Simulation summary

near-interface Si dangling bond with three Si back-bonds at SiO<sub>2</sub>/Si(001), 0.7 Å into the Si from interface 2, total charge 0, reaction: Si-F + H2O → Si-OH + HF by r²SCAN + harmonic transition-state theory (remark: one path at one site in one model; only H's modes are counted, with one too many at the saddle; no tunnelling; not checked against measurements) → hydrogen/deuterium rate ratio of the forward reaction at 125 °C 2.4, hydrogen/deuterium rate ratio of the forward reaction at 400 °C 1.6, factor by which the reverse reaction is faster with hydrogen than with deuterium at 125 °C 1.9, factor by which the reverse reaction is faster with hydrogen than with deuterium at 400 °C 1.4
ZrO<sub>2</sub> (polar orthorhombic, No. 29) doped with Y and V on 6.25% and 6.25% of the cation sites respectively, stress-free, one quasi-random Zr28Y2V2O64 cell, single domain, axis 1 the long one and 3 along the polarization as counted from fluorite by DFT (r2SCAN) (remark: not checked against measurements; the polar phase is strongly distorted) → stiffness matrix element C44 62 GPa, stiffness matrix element C55 32 GPa, stiffness matrix element C66 73 GPa